Computed values

## MgRhZnGa [F-43m]
optB88-vdW results
remark: without LO-TO splitting
top optical phonon: 297 cm⁻¹

## A15 Ti3Ir
r²SCAN results
remark: without LO-TO splitting
top optical phonon: 323 cm⁻¹

## Y2Sc2Se3S [Pm], (001) biaxial strain, ε = -2%
PBEsol results
remark: without LO-TO splitting
top optical phonon: 340 cm⁻¹

## LiPbP [P4/nmm]
PET-OMAD-S+D3(BJ) (machine-learned potential) results
remark: without LO-TO splitting
top optical phonon: 362 cm⁻¹

## WTa2 [P-1]
MACE-MPA-0 (machine-learned potential) results
remark: without LO-TO splitting
top optical phonon: 164 cm⁻¹

## Zn2SnSiAs4 [I-42m], (001) biaxial strain, ε = -1.6%
HSE06 results
remark: without LO-TO splitting
top optical phonon: 427 cm⁻¹

## RuAsTe [P21/c], +5.4% shear strain between [100] and [010]
BEEF-vdW results
remark: without LO-TO splitting
top optical phonon: 289 cm⁻¹

## La2AsBi [R-3m]
optB88-vdW results
remark: without LO-TO splitting
top optical phonon: 141 cm⁻¹

## FrAu2CuSe2 [C2/m], +2% strain along [010], no Poisson relaxation
PBEsol results
remark: without LO-TO splitting
top optical phonon: 306 cm⁻¹

## VGeSi [I4mm]
LDA results
remark: without LO-TO splitting
top optical phonon: 342 cm⁻¹